Simulation summary

TiZrBa2O6 [Fm-3m, #225], titanium-site indium, 1 out of 4 / DFT (PBEsol) / substitution energy E_sub: 7.1 eV
Ti2NbPd8 [P-1] / DFT-LDA / DOS within ~0.4 eV of E_F: 0.595 states/eV per atom
Zn2Ni3Ti [P-3m1, #164], (10-10) surface, film 10.6 angstroms in thickness / HSE06 hybrid DFT / theoretical bandgap energy: 0.0 eV
Hf2ZrS3Se3 [Cm] / BEEF-vdW (remark: doubtful: it includes the strain energy of another functional's geometry) / ΔE_mix vs. Cm HfSSe and Cm ZrSSe: -0.521 meV atom⁻¹
Zn4CdMgS6 [R3, #146], neutral missing cadmium atom, cell size N_atoms = 48 / vdW-DF-C09 (remark: doubtful: the moment doesn't fit the electron count, so bands are partly filled on this k-mesh) / net spin magnetization integrated over the cell: 1.403 μ_B / highest spin moment of any atom: 0.269 μ_B
Mo4VSi3 [I4/mcm, #140] / r2SCAN meta-GGA / DOS within ~0.4 eV of E_F: 0.593 states/eV per atom
ZrSr2O4 [Pbam, #55], (010) surface, film 5.1 angstroms in thickness / HSE06 hybrid DFT / VBM depth below vacuum: 4.9 eV
ZnNiGd [P31m, #157] / DFT (PBEsol) / unit-cell parameter a: 6.938 Å / c-axis lattice parameter: 3.742 Å
TiHf2Mg3N6 [C2/m, #12], (100) surface, film 19.8 angstroms in thickness / TASK / VBM depth below vacuum: 3.5 eV
Ti10B5CSi4 [Pm, #6] / r2SCAN+D3(BJ)-ATM (remark: doubtful: it includes the strain energy of another functional's geometry) / ΔE_mix vs. R-3m Ti5C3Si2 and R-3m Ti5B3Si2: -3.726 meV atom⁻¹
HfIn2SiO7 [Cm, #8], (010) surface, film 13.2 angstroms in thickness / r2SCAN meta-GGA / VBM depth below vacuum: 7.1 eV
Ti5Ge3 [P63/mcm, #193], germanium-site scandium, 1 out of 12 / r2SCAN meta-GGA / unit-cell parameter a: 7.589 Å / c-axis lattice parameter: 5.212 Å / mean dopant–neighbour distance over the 11 closest atoms: 2.815 Å / volume change per atom: 1.656 %
CdPo (cadmium polonide) [F-43m, #216], (110) surface, film 9.5 angstroms in thickness / r2SCAN+D3(BJ) / theoretical minimum vertical band gap: 1.074 eV
MnCu2GeS4 [I-42m, #121], copper-site mercury, 1 out of 8 / HSE06 hybrid DFT (remark: doubtful: it includes the strain energy of another functional's geometry) / substitution energy E_sub: 2.1 eV
Ta4N5, (100)-cut slab, approx. thickness 14 Å, C instead of the outermost N / DFT (PBEsol) / work function φ: 3.8 eV
FeTl3Cl5 [Fmmm, #69], neutral missing thallium atom (14-fold site), 36-atom cell, chemical potentials of the pure elements / r2SCAN meta-GGA (remark: doubtful: this method may have relaxed the cell to another structure than the given one) / formation energy: 1.0 eV